r²SCANh predicts that Ga2NP (P-4m2) has a computed direct band gap of 0.358 eV.